First-principles data

When the reaction Si3H8(g) + H* → SiH3* + Si2H6(g) (exchange with a surface group; the molecule's Si atom gives one of its own H atoms to the leaving group, and takes the surface's) at a surface Si atom on H/Si(001)-(2×1) with one subsurface Ge atom under the active site (2.36 nm² cell) is calculated with transition-state theory on HSE06-D3(BJ)//r2SCAN+rVV10 (remark: not checked against measurements; a higher saddle may lie on the way; a lower path may exist), the log10 of the rate coefficient in s⁻¹ for crossing the barrier out of the adsorbed state at 800 °C is 3.9 and the log10 of the rate coefficient in s⁻¹ for crossing the barrier out of the adsorbed state at 1000 °C is 5.2. When an ordered monolayer of the silanetriol C11H26O4Si (O-H* + R-Si(OH)3 → O-Si(OH)2R* + H2O, R = 11-hydroxyundecyl) on β-Si$_3$N$_4$(0001) substrate with 6.0 OH sites/nm² and 6.0 NH sites/nm² (4 molecules per nm², 2 per cell) is calculated with rev-vdW-DF2 (remark: the silanes aren't cross-linked), the number of tail bonds in the gauche conformation is 0 per cell, the avg. no. of bonds to substrate is 1 per molecule and the mean Si_ads–O_surf bond length is 1.65 angstrom. When an O atom (bonded to 1 Ga and 3 Zn; 3.28 Å from the defect) at an O vacancy holding one H (charge +1; as H on metal; the missing O was bonded to 1 Ga and 3 Zn; nearest metals Zn at 1.7 Å, Zn at 1.9 Å, Zn at 2.2 Å, Ga at 2.9 Å and Zn at 2.9 Å) in amorphous In-Ga-Zn oxide (In:Ga:Zn = 1:3:6) is calculated with r2SCAN meta-GGA (remark: such values missed their lab check; a learned potential made the glass), the ¹⁷O quadrupolar coupling constant C_Q is -2.89 MHz and the asymmetry parameter of the nuclear quadrupole interaction is 0.59. We ran PBEsol on HSE06 geometries on the H-La pair (H$_\text{i}$–La$_\text{Hf}$) in m-hafnium oxide (charge +1, spin 1/2, about C1 symmetry, nucleus: Hf with 7 O at 2.02 to 2.47 Å, 2.05 Å from the atom with the most spin) (remark: the isotropic part lacks core polarization) and found that its A$_{iso}$(¹⁷⁷Hf) is -14.6 MHz and its b(¹⁷⁷Hf) in A∥ = a + 2b is -0.69 MHz.